First-principles data

crystal & space group & case & theory & result \\
\hline
Zr-Fe-In compound Zr2FeIn & - & slab model of the (110) surface, about 9 Å thick, orientation given in the ordered crystal's axes, with gallium in place of the outermost indium & BEEF-vdW & work function 4.07 eV \\
Mg-Sc-In compound MgSc2In & Pmmm & (110) face, 10.3 Å thick film & vdW-DF-cx & theoretical band gap 0.00 eV \\